Simulation summary

compound & space group & case & theory & remark & result \\
\hline
ordered Ca₂SnSe₀.₅S₃.₅ & Pm, #6 & - & LDA & - & volume 21.9 Å³/atom \\
V2Ru3Ir3 & P-6m2 & - & GGA-PBEsol & - & density of states within about 0.2 eV of the Fermi level 1.155 states/eV per atom; shear modulus (Hill average) 178.6 GPa; Young's modulus (Hill average) 454.3 GPa; elastic constant C11 570.2 GPa; elastic constant C12 209.0 GPa; elastic constant C13 204.1 GPa \\
MgCu4Sn & F-43m & +1% biaxial strain in the (001) plane & GGA-PBEsol & without LO-TO splitting & highest zone-center phonon frequency 309 cm-1 \\
ordered Mg₀.₂₅Cd₀.₂₅Zn₀.₅Te & P4̄2m, #111 & - & r²SCAN & - & volume 31.5 Å³/atom \\
Ba₃B₂Ti₃O₁₂ & P6̄2m, #189 & - & LDA & doubtful: it includes the strain energy of another functional's geometry & formation energy -3.44 eV/atom \\
ZrTiSi & P6̄2m, #189 & - & PET-OMat-S (machine-learned potential) & - & formation energy -0.77 eV/atom \\
Nb₂IrRh & P4/mmm, #123 & - & GGA-PBEsol & - & volume 15.5 Å³/atom \\
Re3Ru5 & P-6m2 & - & GGA-PBEsol & without LO-TO splitting & highest zone-center phonon frequency 236 cm-1 \\
MgZn₂S₂Te & P3m1, #156 & - & GGA-PBEsol & - & hole mass (harmonic mean over directions) 0.264 m_e; shear modulus (Hill average) 24.03 GPa; Young's modulus (Hill average) 63.56 GPa; elastic constant C11 99.51 GPa; elastic constant C12 43.26 GPa \\
MgPt₂Sn & I4/mmm, #139 & - & GGA-PBEsol & - & density of states within about 0.2 eV of the Fermi level 0.381 states/eV per atom; mean Fermi velocity 9.091 10⁵ m/s \\
BaMgO₂ & Pnma, #62 & - & PET-OMat-S (machine-learned potential) & without LO-TO splitting & highest zone-center phonon frequency 664 cm-1 \\
Al₂B₆N₅P₃ & P3m1, #156 & -3% (0001) biaxial strain & GFN1-xTB (tight binding) & - & energy relative to the unstrained cell 21.35 meV/atom; mean in-plane stress, positive in tension -11.69 GPa \\